Computed values

trigonal intermetallic IrSn (P3̄m1), Hf substitutional on Sn (HfSn), 1 of 18 replaced; HSE06; electronic density of states near the Fermi level (within about 0.4 eV): 0.308 states/eV per atom
hexagonal intermetallic Au₄CuSn₃ (P6̄m2), neutral Cu on the Sn site (CuSn) (site 1 of 2), 32-atom host supercell; r²SCAN+SOC; electronic density of states near the Fermi level (within about 0.4 eV): 0.395 states/eV per atom
PtSeTe (P-3m1), neutral Se-on-Pt antisite (next to 3 Se and 3 Te), 36-atom cell; HSE06+D3(BJ); electronic density of states near the Fermi level (within about 0.4 eV): 0.260 states/eV per atom
trigonal cobalt aluminum silicide (Co₂AlSi₂) (P3̄m1), Na substitutional on Si (NaSi), doped with 25% sodium; TM; electronic density of states near the Fermi level (within about 0.4 eV): 0.647 states/eV per atom
Ti2MnIr2NiAl2 (P-4m2), Fe substituting for Ni, 1 in 4; r²SCAN+SOC; electronic density of states near the Fermi level (within about 0.4 eV): 0.406 states/eV per atom
Heusler TiCu₂Al; r²SCAN-L; electronic density of states near the Fermi level (within about 0.4 eV): 0.459 states/eV per atom
Rh2ZnGe (P4/mmm), Ir substituting for Rh, 1 in 16; r²SCAN; electronic density of states near the Fermi level (within about 0.4 eV): 0.392 states/eV per atom
tetragonal magnesium scandium selenide (Mg₄ScSe₅) (I4/mmm), Ca substitutional on Mg (CaMg) (site 2 of 2), 1 of 20 replaced; PBEsol; electronic density of states near the Fermi level (within about 0.4 eV): 0.223 states/eV per atom
Ba2Mg6Ge3 (P31m), neutral Ba vacancy, 33-atom cell; HSE06; electronic density of states near the Fermi level (within about 0.4 eV): 0.307 states/eV per atom
rhombohedral intermetallic Ru₂Pt₃ (R3̄m), Au substitutional on Pt (AuPt) (next to 12 Pt), 1 of 21 replaced; r²SCAN; electronic density of states near the Fermi level (within about 0.4 eV): 0.999 states/eV per atom
rhombohedral MoB₂, Pt substitutional on Mo (PtMo), 1 of 8 replaced; HSE06; electronic density of states near the Fermi level (within about 0.4 eV): 0.287 states/eV per atom
monoclinic GaAl₃N₂As₂ (Pm), Sn substitutional on Al (SnAl) (site 1 of 3), 1 of 12 replaced; r²SCAN; electronic density of states near the Fermi level (within about 0.4 eV): 0.088 states/eV per atom